Calculated properties

Formula, Space group, Case, Method, Remark, Result
isolated Ta(ads) at step B (triangular microfacet) of Al(111), -, -, r2SCAN+rVV10, "this method missed its lab check on barriers; the adatom is metastable, as it's lower once it enters or rearranges the surface; it may sink or react before it hops", hopping barrier on the upper terrace 0.187 eV
interstitial H near the interface of amorphous HfO2 on amorphous SiO2, -, "0.8 Å into the amorphous HfO2 from interface 1, bonded to 1 O at charge +1, bonded to 2 Hf at charge -1", DFT-HSE06, one site in one model; this method missed its lab check; includes rebonding, mass-weighted displacement ΔQ between the charge states (+1/-1) 18.9 amu^½ Å
Si, -, "pair made of chromium at an interstitial site and a substitutional indium impurity, spin-5/2 defect with charge 0 in a roughly C_3v configuration", r2SCAN on HSE06 geometries, -, net spin on all the Cr atoms 3.78 electrons; net spin on all the In atoms 0.06 electrons; net spin on all the Si atoms 1.17 electrons
α-cristobalite SiO₂(101) at 4.9 NH₂/nm², -, "etch step (*O)3Si(OH) + H2O(g) + H2O(g) → (*O)2Si(OH)2 + *OH + H2O(g) (H2O breaking the Si-O back bond, with a second H2O as the proton's relay), cell area 1.63 nm²", RPBE//r2SCAN+rVV10, "not checked against measurements; a better way to the gas may need less; the surface is metastable, as it has a lower form", desorption energy of the gaseous product 0.00 eV
monoclinic HfO₂, -, "pair made of copper at an interstitial site and a silicon substitutional on hafnium, charge +2, spin 1/2, about C1 symmetry, nucleus: O with 1 Si at 1.84 Å, 1 Cu at 1.91 Å and 2 Hf at 2.40 to 2.42 Å, 1.91 Å from the atom with the most spin", r2SCAN on HSE06 geometries, -, quadrupole coupling eQVzz/h of ¹⁷O 5.05 MHz; net spin on the atom (in its Voronoi cell) 0.116 electrons
excess chlorine atom in a-Ir₄₅Ta₅₅, -, results from individual cells averaged, r2SCAN on a learned potential's geometries, "a learned potential made the glass; too high, as those sites weren't relaxed in DFT", median energy of its other sites above the most stable 2.64 eV
reaction Al(CH3)3I* + Cu* → Al(CH3)2I* + Cu(CH3)* on Cu(111), -, -, rev-vdW-DF2, "this method missed its lab check; an adsorbate has partly split; the path may rise further; only an estimate, as no saddle converged", activation barrier from the separately adsorbed reactants 0.39 eV
HfO₄Zr, Pc, "pair made of an yttrium substitutional on zirconium and an yttrium substitutional on zirconium, polar orthorhombic phase, Hf and Zr in alternate (001) planes, charge 0, atom: O with 1 Hf at 1.99 Å and 2 Y at 2.11 to 2.21 Å, 2.1 Å from the defect", HSE06 ΔSCF on r2SCAN geometries, such values missed their lab check, core-level O 1s binding-energy shift (relative to the same site in the perfect crystal) -0.77 eV; core-level O 1s binding-energy shift (relative to the mean over O's sites in the perfect crystal) -1.00 eV
Ge cluster model Ge(OH)₂F-GeH₃ undergoing Ge-Ge oxidation by HO₂⁻ in water, -, "3 extra explicit H2O, [etchant] = 1 M, multistep oxidation pathway", B3LYP-D4/C-PCM, this method missed its lab check; ωB97M-V's barriers for Ge and SiGe are far above those from measured etch rates, Gibbs energy rise at 25 °C (between the two points that set ωB97M-V's barrier) 62.0 kJ/mol
amorphous Ga-Zn oxide (Ga:Zn = 1:2), -, "O atom (bonded to 1 Ga and 3 Zn; 3.58 Å from the defect) at an O vacancy (charge +2; the missing O was bonded to 4 Zn; nearest metals Zn at 2.2 Å, Zn at 2.6 Å, Zn at 2.8 Å, Ga at 3.1 Å and Zn at 3.3 Å)", DFT-r2SCAN, "not checked against measurements; a learned potential made the glass; includes a lasting rearrangement of the glass; without the cell's charged background, about 0.2 eV higher per unit of positive charge; with the core hole its sign may differ", initial-state O 1s binding-energy shift (relative to its element's mean in the defect-free film) 0.69 eV; initial-state O 1s binding-energy shift (relative to the same atom without the defect) 0.01 eV
amorphous InGaZnO_x (In/Ga/Zn molar ratio 5/1/6), -, "O atom (bonded to 2 In and 2 Zn; 2.93 Å from the defect) at an O vacancy holding two H (charge 0; as two H on metals; the missing O was bonded to 4 Zn; nearest metals Zn at 1.9 Å, Zn at 1.9 Å, Zn at 1.9 Å, Zn at 2.2 Å and Ga at 3.5 Å)", DFT-r2SCAN, not checked against measurements; a learned potential made the glass; with the core hole its sign may differ, initial-state O 1s binding-energy shift (relative to its element's mean in the defect-free film) -0.03 eV; initial-state O 1s binding-energy shift (relative to the same atom without the defect) -0.19 eV
a single Cr adatom at an A step (with a square microfacet) of Rh(111), -, -, DFT-PBEsol, the same calculation in r2SCAN+rVV10 missed its lab check on barriers, "hopping barrier on the upper terrace 0.191 eV; hopping barrier along the step's foot 0.550 eV; barrier for descending the step by a hop, from its upper edge 0.563 eV; Ehrlich-Schwoebel barrier by a hop (descent saddle less terrace saddle) 0.538 eV; barrier for descending the step by exchange, from its upper edge 0.348 eV; Ehrlich-Schwoebel barrier by exchange (descent saddle less terrace saddle) 0.323 eV"
gaseous Si(OMe)3(dmae), -, name: (2-dimethylaminoethoxy)trimethoxysilane, binary-encounter-Bethe (BEB) theory on Hartree-Fock orbitals with an ωB97M-V threshold, not checked against measurements, "electron-impact ionization rate coefficient (Maxwellian electrons, kT = 2 eV) 5.2e-16 m³/s; electron-impact ionization rate coefficient (Maxwellian electrons, kT = 3 eV) 4.1e-15 m³/s; electron-impact ionization rate coefficient (Maxwellian electrons, kT = 5 eV) 2.9e-14 m³/s; electron-impact ionization rate coefficient (Maxwellian electrons, kT = 10 eV) 1.7e-13 m³/s"
"hydroxylated monoclinic ZrO2(001), with 7.5 bridging OH per nm²", -, "reaction O-H* + WF6 → O-WF5* + HF (first ligand exchange), 1.07 nm² cell", transition-state theory on RPBE//r2SCAN+rVV10, r2SCAN+rVV10 missed its lab check on barriers, "log10 of the rate of crossing the barrier in s⁻¹ (from the gas at 1 Torr, per free site, 200 °C) -14.2; log10 of the rate of crossing the barrier in s⁻¹ (from the gas at 1 Torr, per free site, 300 °C) -11.7; log10 of the rate of crossing the barrier in s⁻¹ (from the gas at 1 Torr, per free site, 400 °C) -10.0"
"Si₀.₅Ge₀.₅(100) with Si–OH and Ge–H on every dimer, alternating sides along the dimer row", -, "O atom (in O3Ru; bonded to Ru) of reacted RuO4 (split into O2Ru (on Ge and Si), O (on Si) and O (on Ge and Si)), surface concentration Γ = 0.82 nm⁻²", HSE06 ΔSCF on r2SCAN+rVV10 geometries, "its lab check passed, but had no case like this; one random arrangement of the alloy; other products may be lower; less sure, as electrons probably drifted into a level that the hole pulls down", "core-level O 1s binding energy (from the vacuum level of the adsorbate-free surface, calibrated to one measured line) 534.72 eV"
"one N atom on free-standing monolayer 1H-MoS2 with two S vacancies, one in each face and as close as they can be", -, -, RPBE-D3(0) on r2SCAN+rVV10 geometries, "r2SCAN+rVV10 missed the one such barrier measured; bonds of the sheet break open; only between two bound sites, not for getting free; leaving the opening costs more; partly strain, at r2SCAN+rVV10's lattice constant", barrier to pass through the sheet from where it lands 0.31 eV